Calculated properties

Crystal, Space group, Method, Remark, Result, observed
VSiO₂, No. 166, HSE06, "doubtful: the run may have ended in a false, metastable or unconverged electronic or spin state", lowest optical phonon at the zone centre (negative if imaginary) -453.1 cm⁻¹, -
lanthanum oxide bromide, No. 129, PBEsol, -, lowest optical phonon at the zone centre (negative if imaginary) 92.44 cm⁻¹; mean electronic relative permittivity 4.903; long-wavelength refractive index (mean over directions) 2.214; birefringence (extraordinary less ordinary index) -0.053, "LaOBr (tetragonal, P4/nmm): refractive index = 2 (Tb- or Tm-doped phosphor)"
L21 Co₂MnSb, -, PET-OMat-S (machine-learned potential), -, lowest optical phonon at the zone centre (negative if imaginary) 189.4 cm⁻¹, -
Ti-Fe compound Ti₃Fe, No. 71, PBEsol, -, lowest optical phonon at the zone centre (negative if imaginary) 153.8 cm⁻¹, -
cadmium scandium sulfide (CdSc₂S₄), No. 111, HSE06, -, lowest optical phonon at the zone centre (negative if imaginary) 73.73 cm⁻¹, -
Hf-Pd-Cu-Ga compound HfPdCuGa₂, No. 119, PBEsol, -, lowest optical phonon at the zone centre (negative if imaginary) 81.01 cm⁻¹, -
PtAgCu, I4mm, EAM (force field), doubtful: it relaxed to a cell whose proportions differ from the given one's by over 8%, lowest optical phonon at the zone centre (negative if imaginary) 96.06 cm⁻¹, -
Ta-Pt-Cu compound TaPtCu₄, No. 216, EAM (force field), -, lowest optical phonon at the zone centre (negative if imaginary) 59.09 cm⁻¹, -